{"compound": "orthorhombic Ru1 Ti3", "space_group": "Immm", "system": "+2% equibiaxial strain in (001), other strain components zero", "method": "HLE17", "calculated bandgap energy [eV]": 0.0}
{"compound": "cubic Al1 O1 Sc3", "space_group": "Pm-3m", "method": "r2SCAN+rVV10", "cell volume per atom [Å^3/atom]": 17}
{"compound": "trigonal Ba2 H2 Se1", "space_group": "P-3m1", "method": "DFT-PBEsol", "m_e* [m₀]": 0.63}
{"compound": "ZrPdSn", "space_group": "F-43m", "system": "+2% biaxial strain in the (111) plane, other dimensions held", "method": "SCAN0", "calculated bandgap energy [eV]": 1.3}
{"compound": "cubic Bi1 Mn1 Ru2", "space_group": "Fm-3m", "system": "constrained to the MnRu2Sb lattice", "method": "DFT-PBEsol", "remark": "without LO-TO splitting", "ω_max(Γ) [cm⁻¹]": 233}
{"compound": "KRbI2O6", "space_group": "Pm", "method": "DFT-HSE06", "calculated bandgap energy [eV]": 4.0}
{"compound": "hexagonal C1 Hf1 S1 Zr1", "space_group": "P63mc", "method": "DFT-PBEsol", "incompressibility [GPa]": 186}
{"compound": "rhombohedral Cd3 Se2 Sn2 Te3", "space_group": "R3m", "method": "AM05", "remark": "doubtful: it includes the strain energy of another functional's geometry", "heat of formation [eV/atom]": -0.3}
{"compound": "Rb2MnI5Br", "space_group": "I4mm", "method": "DFT-HSE06", "remark": "doubtful: it includes the strain energy of another functional's geometry", "heat of formation [eV/atom]": -1.1}
{"compound": "rutile IrO2", "system": "+2% [110] uniaxial strain", "method": "DFT-PBEsol", "density of states within about 0.2 eV of the Fermi energy [states/eV per atom]": 0.487, "direction-averaged Drude plasma frequency [eV]": 3.839, "orientationally averaged ρλ figure of merit [10⁻¹⁶ Ω m²]": 12.23, "energy relative to the unstrained structure [meV per atom]": 5.840, "tension-positive uniaxial stress [GPa]": 8.668}
{"compound": "hexagonal Co1 Ge1 Ti1", "space_group": "P-62m", "system": "-3.6% strain along the [11-20] axis, no transverse cell relaxation", "method": "DFT-r2SCAN", "net magnetic moment μ [Bohr magnetons per atom]": 0.2}
{"compound": "rhombohedral Br1 H1 I1 Y1", "space_group": "R3m", "method": "HSE06+D3(BJ)", "frequency of the lowest Γ-point optical mode (negative values denote imaginary frequencies) [cm⁻¹]": 92.45}
{"compound": "CdCN2", "space_group": "C2/m", "method": "DFT-HSE06", "calculated bandgap energy [eV]": 3.6}
{"compound": "tetragonal Cu1 Pt2 Ta1", "space_group": "I4/mmm", "method": "EAM (force field)", "remark": "doubtful: it relaxed to a cell whose proportions differ from the given one's by over 8%", "G_VRH [GPa]": 47.89, "isotropic Young's modulus in the Voigt–Reuss–Hill (VRH) scheme [GPa]": 133.6, "C11 [GPa]": 250.5, "C12 [GPa]": 224.5, "C13 [GPa]": 190.1, "C33 [GPa]": 218.6}
{"compound": "Sr2CuZn", "space_group": "Amm2", "method": "PET-MAD-S 1.6 (machine-learned potential)", "G_VRH [GPa]": 13.55, "isotropic Young's modulus in the Voigt–Reuss–Hill (VRH) scheme [GPa]": 34.24, "isotropic Poisson ratio (VRH)": 0.263, "polycrystalline longitudinal sound velocity [km s⁻¹]": 3.180, "polycrystalline shear wave velocity [km s⁻¹]": 1.802, "Debye characteristic temperature from elastic data [K]": 191.5}
{"compound": "tetragonal Ru1 Sc4", "space_group": "I4/m", "method": "PET-MAD-S 1.6 (machine-learned potential)", "heat of formation [eV/atom]": -0.3}